* monoclinic hafnium oxide, Mo_Hf, charge -1, spin 3/2, about C1 symmetry, nucleus: Mo with 6 O at 2.02 to 2.24 Å, part of the defect and with the most spin: r2SCAN on HSE06 geometries (remark: not checked against measurements) ⁹⁵Mo quadrupolar coupling constant C_Q -0.94 MHz